Calculated properties

Co₄Cu (R-3m) by MEAM (force field) → atomic volume 11.3 A^3/atom
RuRhZnSn (F-43m) by PET-OMAD-S (machine-learned potential) → atomic volume 14.7 A^3/atom
Ag₂InGa₂Sn₃ (C222) by HSEsol (remark: doubtful: it relaxed to a cell whose proportions differ from the given one's by over 8%) → atomic volume 21.6 A^3/atom
BaPbRhGe2 (Fmm2) by r2SCAN → atomic volume 23.8 A^3/atom
AuIn₄Sb (R-3m) by PBEsol → atomic volume 26.8 A^3/atom
Si₇Ge (Cm) by r2SCAN → atomic volume 20.4 A^3/atom
RhCo₃Ni₂ (P3m1) by PBEsol → atomic volume 11.1 A^3/atom
Hf₃Mo₂Pd (Cmmm) by PBEsol → atomic volume 17.6 A^3/atom
Hf₂MoGe₂ (P4/mbm) by PET-OMat-S (machine-learned potential) → atomic volume 17.6 A^3/atom
PtPd₃Te₈ (P-3m1) by PET-OMat-S (machine-learned potential) → atomic volume 25.6 A^3/atom
MgAu4Zn2Al (R-3m) by PBEsol → atomic volume 15.9 A^3/atom
SnSi₆C (Cm) by PET-OMat-S (machine-learned potential) → atomic volume 18.8 A^3/atom
Nb₃Co₂RuSi₃ (Amm2) by r2SCAN → atomic volume 13.8 A^3/atom
Pt₃Ni (Pmmm) by r2SCAN → atomic volume 14.3 A^3/atom
Co₄Pt (I4/m) by PBEsol → atomic volume 11.5 A^3/atom
MnIr₂Al₃ (P4/mmm) by r2SCAN+rVV10 → atomic volume 13.4 A^3/atom